Simulation summary

antiperovskite Ca<sub>3</sub>SbN by r²SCAN -> calculated Kane energy E<sub>P</sub> of the lowest direct interband transition 1.69 eV
LiSr<sub>4</sub>B<sub>3</sub>N<sub>6</sub> (space group Im-3m, No. 229) by r²SCAN -> calculated Kane energy E<sub>P</sub> of the lowest direct interband transition 0.00 eV
Ca3SbP (space group Pm-3m) by r²SCAN+rVV10 -> calculated Kane energy E<sub>P</sub> of the lowest direct interband transition 1.56 eV
Ca<sub>2</sub>C<sub>3</sub> (space group C2/m, No. 12) by r²SCAN -> calculated Kane energy E<sub>P</sub> of the lowest direct interband transition 1.91 eV
Sb<sub>4</sub>O<sub>5</sub>Br<sub>2</sub> (space group P2<sub>1</sub>/c, No. 14) by r²SCAN -> calculated Kane energy E<sub>P</sub> of the lowest direct interband transition 0.00 eV
Tl2SrCl4 (space group I4/mmm), gap: HSE06, wavelength: 589, thickness: 500 by r²SCAN+rVV10 -> calculated Kane energy E<sub>P</sub> of the lowest direct interband transition 0.60 eV
InAlO2 (space group Pbca) by r²SCAN -> calculated Kane energy E<sub>P</sub> of the lowest direct interband transition 5.12 eV
SiBr<sub>2</sub>Cl<sub>4</sub> (space group C2, No. 5), gap: HSE06, wavelength: 366, thickness: 500 by r²SCAN+rVV10 -> calculated Kane energy E<sub>P</sub> of the lowest direct interband transition 2.58 eV
K<sub>3</sub>Ag<sub>3</sub>Sb<sub>2</sub> (space group R-3m, No. 166) by r²SCAN -> calculated Kane energy E<sub>P</sub> of the lowest direct interband transition 4.10 eV
LiBeCl3 (space group C2/m), gap: HSE06, wavelength: 589, thickness: 500 by r²SCAN+rVV10 -> calculated Kane energy E<sub>P</sub> of the lowest direct interband transition 0.00 eV
mercuric iodide (space group Pna2<sub>1</sub>, No. 33) by r²SCAN+D4 -> calculated Kane energy E<sub>P</sub> of the lowest direct interband transition 1.56 eV, calculated absorption onset relative to the band gap 0.05 eV
KNbO2 (space group P63/mmc) by r²SCAN -> calculated Kane energy E<sub>P</sub> of the lowest direct interband transition 2.97 eV
InAl2P3 (space group Imm2), gap: HSE06, wavelength: 589, thickness: 500 by r²SCAN+rVV10 -> calculated Kane energy E<sub>P</sub> of the lowest direct interband transition 0.01 eV
strontium zinc oxysulfide (space group P6<sub>3</sub>mc, No. 186) by r²SCAN -> calculated Kane energy E<sub>P</sub> of the lowest direct interband transition 9.13 eV, calculated absorption onset relative to the band gap 0.03 eV
SrAl<sub>2</sub>Te<sub>4</sub> (space group I422, No. 97) by r²SCAN -> calculated Kane energy E<sub>P</sub> of the lowest direct interband transition 0.00 eV
RbSnF<sub>3</sub> (space group R3m, No. 160) by r²SCAN+rVV10 -> calculated Kane energy E<sub>P</sub> of the lowest direct interband transition 3.65 eV
MgB2C2 (space group P-3m1) by r²SCAN -> calculated Kane energy E<sub>P</sub> of the lowest direct interband transition 0.24 eV
K2AsP2 (space group Fmmm) by r²SCAN+rVV10 -> calculated Kane energy E<sub>P</sub> of the lowest direct interband transition 0.03 eV
thorium diselenide (space group Pnma, No. 62) by r²SCAN+rVV10 -> calculated Kane energy E<sub>P</sub> of the lowest direct interband transition 0.00 eV
Li<sub>4</sub>CdN<sub>2</sub> (space group R3m, No. 160) by r²SCAN+rVV10 -> calculated Kane energy E<sub>P</sub> of the lowest direct interband transition 1.35 eV, calculated absorption onset relative to the band gap 0.11 eV
diindium pentatelluride(I) by r²SCAN+rVV10 -> calculated Kane energy E<sub>P</sub> of the lowest direct interband transition 0.36 eV
NaBaAs (space group F-43m, No. 216) by r²SCAN+rVV10 -> calculated Kane energy E<sub>P</sub> of the lowest direct interband transition 0.27 eV
AgGaTeSe (space group I2<sub>1</sub>2<sub>1</sub>2<sub>1</sub>, No. 24) by r²SCAN+rVV10 -> calculated Kane energy E<sub>P</sub> of the lowest direct interband transition 2.95 eV
ordered Hf<sub>0.5</sub>Ti<sub>0.5</sub>S<sub>2</sub> (space group P-3m1, No. 164) by r²SCAN+D4 -> calculated Kane energy E<sub>P</sub> of the lowest direct interband transition 1.54 eV
Ba<sub>3</sub>Nb<sub>6</sub>Si<sub>4</sub>O<sub>26</sub> (space group P-62m, No. 189) by r²SCAN -> calculated Kane energy E<sub>P</sub> of the lowest direct interband transition 0.00 eV
zircon-type ScAsO4 (space group I41/amd) by r²SCAN -> calculated Kane energy E<sub>P</sub> of the lowest direct interband transition 0.00 eV
Cs<sub>2</sub>SCl<sub>5</sub> (space group P4/mmm, No. 123) by r²SCAN+rVV10 -> calculated Kane energy E<sub>P</sub> of the lowest direct interband transition 0.04 eV
antifluorite magnesium germanide (space group Fm-3m, No. 225) by r²SCAN -> calculated Kane energy E<sub>P</sub> of the lowest direct interband transition 14.91 eV
NaCaTaS4 (space group Pnma) by r²SCAN+rVV10 -> calculated Kane energy E<sub>P</sub> of the lowest direct interband transition 0.04 eV
Si<sub>2</sub>P<sub>6</sub>O<sub>3</sub>F<sub>2</sub> (space group P2, No. 3) by r²SCAN+rVV10 -> calculated Kane energy E<sub>P</sub> of the lowest direct interband transition 1.97 eV
La2TiO3S2 (space group Cm) by r²SCAN -> calculated Kane energy E<sub>P</sub> of the lowest direct interband transition 0.26 eV
SrAg<sub>2</sub>GeS<sub>4</sub> (space group I-42m, No. 121) by r²SCAN -> calculated Kane energy E<sub>P</sub> of the lowest direct interband transition 0.00 eV, calculated absorption onset relative to the band gap 1.55 eV